LiGa2 (Fm-3m), constrained to the AuGa2 lattice | RPBE | DOS near EF (about ±0.2 eV): 0.455 states/eV per atom | Fermi-surface average of vF: 10.81 10⁵ m/s
TaWS2Se2 (P-6m2) | revTPSS | DOS near EF (about ±0.2 eV): 0.455 states/eV per atom
LiZrNbAg (Pmm2) | RPBE | DOS near EF (about ±0.2 eV): 0.949 states/eV per atom
Zr3CN (R3c) | DFT (PBEsol) | DOS near EF (about ±0.2 eV): 0.776 states/eV per atom